crystal  space group  case  functional  remark  energy of substitution [eV]
Ba3CrN3  P63/m  C substituting for N, 1 in 12  r2SCAN  -  2.3
LiNbO3-type zinc metatitanate  -  Fe_Ti defect, substitution level 1/8  r2SCAN  doubtful: two programs disagree under PBEsol  6.5
TiWMn4  F-43m  Mg_Ti defect, substitution level 1/4  MACE-MPA-0 (machine-learned potential)  -  1.4
ordered In0.5Al0.5P0.5Sb0.5  Pmc21  Sn_Sb defect, substitution level 1/8  PET-MAD-S 1.6 (machine-learned potential)  -  0.8
Y2IrGa3  P63/mmc  Ge_Ga defect, substitution level 1/18  BLYP  doubtful: it includes the strain energy of another functional's geometry  0.5
MgCd2Zn3Te6  Pm  Hg_Zn defect (site 3 of 3), substitution level 1/12  SevenNet-0 (machine-learned potential)  -  0.6
Sr2Fe3O3S2  Pbam  N_S defect, substitution level 1/8  r2SCAN+rVV10  doubtful: it includes the strain energy of another functional's geometry  2.8
Hf2Ti2S5Se3  Pm  Cl substituting for Se (site 1 of 3), 1 in 6  PET-OMat-S+D3(BJ) (machine-learned potential)  -  -1.1
NiCu2Al3  P4/mmm  Au_Cu defect, substitution level 1/8  AM05  doubtful: it includes the strain energy of another functional's geometry  -0.1
LaMnIn5  P4/mmm  Cd_In defect (12-fold site), substitution level 1/20  r2SCAN  doubtful  0.2
ordered NbAs0.5P0.5  C2  Ti_Nb defect (site 3 of 5), substitution level 1/16  PBEsol  doubtful  0.0
NbS2H  -  P_S defect in a sheet, substitution level 1/18  r2SCAN  -  2.5
Sn3PtS7Se  Cm  Sb_S defect (site 4 of 5), substitution level 1/14  PET-OMat-S (machine-learned potential)  -  1.3
Cu4ZnAl  C2/m  Cd substituting for Zn, 1 in 6  HSE06  -  0.6
fluorite-type PtSn2  -  Ca_Pt defect, substitution level 1/8  PBEsol  doubtful  2.4
ordered GaAs0.5Sb0.5  P1  Te_As defect (site 2 of 2), substitution level 1/8  r2SCAN+D3(BJ)-ATM  doubtful  0.9
Mg2Cd2S3Se  P3m1  I substituting for S (site 2 of 3), 1 in 12  HSE06  doubtful: it includes the strain energy of another functional's geometry  2.4
TiNbWO8  Amm2  Zr substituting for Nb, 1 in 4  HSE06  doubtful: the cell isn't fully relaxed  0.4
InGa5Se2S4  Cm  Te_Se defect (site 2 of 2), substitution level 1/6  rVV10  -  0.6
HfTaNb  P3m1  Zr_Nb defect, substitution level 1/9  MS1  doubtful: it includes the strain energy of another functional's geometry  0.3
Sr3SbO6  R-3  Ta_Sr defect (site 1 of 2), substitution level 1/12  TM  doubtful: it includes the strain energy of another functional's geometry  -7.2
Tl3BS3  P21/m  Co_B defect, substitution level 1/4  HSE06  doubtful: it includes the strain energy of another functional's geometry  1.1
Sn2Pt3S2Se8  P3m1  Br_S defect (next to 3 Pt), substitution level 1/6  r2SCAN  doubtful: it includes the strain energy of another functional's geometry  0.4
Ba2PN3  P-1  Pb_Ba defect (11-fold site), substitution level 1/12  PBEsol  -  2.9
MgAgBi  P4/nmm  Se_Bi defect, substitution level 1/8  r2SCAN  -  -0.7
4H-Ge  P63/mmc  S substituting for Ge (site 1 of 2), 1 in 32  r2SCAN  doubtful  1.0
ordered Zr0.5Ti0.5Au3  C2/m  Na_Zr defect, substitution level 1/4  HSE06  -  1.3
cubic hafnium(IV) nitride  I-43d  Mg_Hf defect, substitution level 1/24  LDA  doubtful: it includes the strain energy of another functional's geometry  4.5
Zr2Ta2MoC5  Cm  B_C defect (next to 6 Ta), substitution level 1/15  vdW-DF  doubtful: it includes the strain energy of another functional's geometry  0.0
Cd2SnO4  Pbam  Co substituting for Cd, 1 in 8  r2SCAN  -  0.9
WAs2  C2/m  Te substituting for W, 1 in 12  r2SCAN-L  doubtful: it includes the strain energy of another functional's geometry  3.0
wurtzite boron phosphide  P63mc  Sb_P defect, substitution level 1/36  r2SCAN+D3(BJ)-ATM  -  2.6